DFT results

* Ti7Nb3, (100) film, around 13 Å in thickness, indices relative to the ordered structure's axes, outermost Ti exchanged for Ta: HISS density of states within about 0.2 eV of the Fermi energy 1.027 states/eV per atom
* MnFe2Ga [Immm, #71], (100) slab, 8.8 Å thick film: hybrid DFT (HSE06) density of states within about 0.2 eV of the Fermi energy 0.290 states/eV per atom, DOS spin polarization near EF -16.39 %, largest on-site spin moment 4.279 μB
* SrAu2Sn2 [P21/m, #11], (010) slab, 6.9 Å thick film: DFT (r2SCAN) density of states within about 0.2 eV of the Fermi energy 0.503 states/eV per atom
* L12 PtNi3 [Pm-3m, #221], (311) slab, 4.3 Å thick film: HISS density of states within about 0.2 eV of the Fermi energy 0.244 states/eV per atom, DOS spin polarization near EF 2.77 %, largest on-site spin moment 1.067 μB
* PtTe, (101) film, approximately 14 Å thick: DFT (LDA) density of states within about 0.2 eV of the Fermi energy 0.125 states/eV per atom
* Cu2Al, (10-10) film, about 11 Å thick ({211} on the underlying cubic axes), with In for the outermost Al: hybrid DFT (HSE06) density of states within about 0.2 eV of the Fermi energy 0.242 states/eV per atom
* MnCoNi2 [I4/mmm, #139], (100) slab, 3.5 Å thick film: DFT (PBEsol) density of states within about 0.2 eV of the Fermi energy 1.243 states/eV per atom, DOS spin polarization near EF -66.84 %, largest on-site spin moment 3.808 μB
* MgPd2Sb [Fm-3m, #225], (110) slab, 9.1 Å thick film: MGGAC (remark: doubtful) density of states within about 0.2 eV of the Fermi energy 0.309 states/eV per atom